{"compound": "Mg3TaPd4", "space_group": "P4/mmm", "system": "(110) surface, 6.2 Å film", "method": "r²SCAN", "surface energy σ [J/m²]": 1.50}
{"compound": "NH4At", "space_group": "P-43m, cubic", "system": "N-site O, sublattice concentration 1/8", "method": "PBEsol", "remark": "doubtful", "net magnetic moment of the simulation cell (spin only) [μ_B]": 0.407, "highest spin moment of any atom [μ_B]": 0.026}
{"compound": "Sr2Ag2Ge (010)", "space_group": "C2/c, monoclinic", "system": "d_slab = 6.0 Å", "method": "rev-vdW-DF2", "vacuum work function [eV]": 2.81}
{"compound": "CrB-type manganese monoboride (001)", "system": "d_slab = 8.8 Å", "method": "r²SCAN+rVV10", "vacuum work function [eV]": 4.62}